Formula, Space group, Functional, Result
Mg2NF, I41/amd, Boltzmann equation in r2SCAN, "average κL (r2SCAN, 300 K) 14.51 W/(m K)"
monoclinic AlB3O7Rb2, P2_1/c, r²SCAN, magnetic moment 0.00 μB/atom
tetragonal lithium iridium silicide LiIrSi4, I4/mcm, PBEsol, electrical resistivity of a square nanowire 8 nm wide at 300 K 23.5 μΩ·cm
hexagonal lutetium yttrium silicide Lu2Y3Si3, P6_3/mcm, "r2SCAN, from the Fermi surface", mean intraband plasma frequency 1.97 eV